{"compound": "pre-reaction adduct for gas-phase formation of MoO2(CH3)Br and SiBr(OSiH3)3 from MoO2Br2 and Si(CH3)(OSiH3)3", "system": "singlet; second reactant: a molecular model of a methyl; surface modeled: a low-k organosilicate", "method": "r2SCAN-D4//ωB97X-D3(BJ)", "remark": "not checked against measurements", "H_rel (298 K, separated reactants as zero) [kJ/mol]": -25.5}
{"compound": "pre-reaction adduct for gas-phase formation of Mo(OH)Cl4 and SiCl(OSiH3)3 from MoCl5 and Si(OH)(OSiH3)3", "system": "doublet; second reactant: a molecular model of a lone silanol; surface modeled: silica", "method": "PBE0-D3(BJ)//ωB97X-D3(BJ)", "remark": "not checked against measurements", "H_rel (298 K, separated reactants as zero) [kJ/mol]": -70.4}
{"compound": "reactant complex of the gas-phase reaction Si(CH3)3(N(CH3)2) + cyclo[OSiH2OSiH2OSiH2OSiH2] → Si(CH3)3(OSiH2OSiH2OSiH2OSiH2N(CH3)2)", "system": "singlet; second reactant: a molecular model of a siloxane ring of four Si; surface modeled: silica", "method": "ωB97M-V//ωB97X-D3(BJ)", "remark": "not checked against measurements", "H_rel (298 K, separated reactants as zero) [kJ/mol]": -22.3}
{"compound": "the reactant complex of the gas-phase ligand exchange PtCl2(CO)2 + AlI3 → PtClI(CO)2 + AlClI2", "system": "singlet", "method": "PW6B95-D3(BJ)//ωB97X-D3(BJ)", "remark": "not checked against measurements", "H_rel (298 K, separated reactants as zero) [kJ/mol]": -79.3}
{"compound": "reactant-side complex along the gas-phase abstraction path from ZnCl2 + CH3 to ZnCl + CH3Cl", "system": "doublet", "method": "PW6B95-D3(BJ)//ωB97X-D3(BJ)", "remark": "not checked against measurements", "H_rel (298 K, separated reactants as zero) [kJ/mol]": -29.5}
{"compound": "post-reaction complex for the gas-phase ligand metathesis RhCl3 + BH3 → RhHCl2 + BH2Cl", "system": "singlet", "method": "PW6B95-D3(BJ)//ωB97X-D3(BJ)", "remark": "not checked against measurements; a ground state's spin is unsure", "H_rel (298 K, separated reactants as zero) [kJ/mol]": -234.7}
{"compound": "pre-reaction adduct for gas-phase formation of MoO(OH)F3 and SiF(OSiH3)3 from MoOF4 and Si(OH)(OSiH3)3", "system": "singlet; second reactant: a molecular model of a lone silanol; surface modeled: silica", "method": "PW6B95-D3(BJ)//ωB97X-D3(BJ)", "remark": "not checked against measurements", "H_rel (298 K, separated reactants as zero) [kJ/mol]": -77.9}
{"compound": "product complex (PC) of CH3CH2SH(g) + Si(O)(OSiH3)3(g) → CH2CH2SH(g) + Si(OH)(OSiH3)3(g)", "system": "doublet; second reactant: a molecular model of a non-bridging oxygen, which is an Si-O radical; surface modeled: silica", "method": "r2SCAN-D4//ωB97X-D3(BJ)", "remark": "not checked against measurements", "H_rel (298 K, separated reactants as zero) [kJ/mol]": -120.3}
{"compound": "complex formed by AlCl3 and SiH3N(CH3)2 in the gas phase before they exchange ligands to produce Al(N(CH3)2)Cl2 and SiH3Cl", "system": "singlet", "method": "PW6B95-D3(BJ)//ωB97X-D3(BJ)", "remark": "not checked against measurements", "H_rel (298 K, separated reactants as zero) [kJ/mol]": -154.5}
{"compound": "post-reaction complex for the gas-phase ligand metathesis NbF5 + AlH(CH3)2 → NbHF4 + Al(CH3)2F", "system": "singlet", "method": "PW6B95-D3(BJ)//ωB97X-D3(BJ)", "remark": "not checked against measurements", "H_rel (298 K, separated reactants as zero) [kJ/mol]": -153.4}
{"compound": "an intermediate of the gas-phase oxidative addition Pt(PF3)3 + H2 → PtH2(PF3)3", "system": "singlet, with both the old and the new bonds", "method": "PBE0-D3(BJ)//ωB97X-D3(BJ)", "remark": "not checked against measurements", "H_rel (298 K, separated reactants as zero) [kJ/mol]": -5.7}
{"compound": "post-reaction complex for the gas-phase ligand metathesis NbI5 + Al(CH3)3 → Nb(CH3)I4 + Al(CH3)2I", "system": "singlet", "method": "PW6B95-D3(BJ)//ωB97X-D3(BJ)", "remark": "not checked against measurements", "H_rel (298 K, separated reactants as zero) [kJ/mol]": -106.4}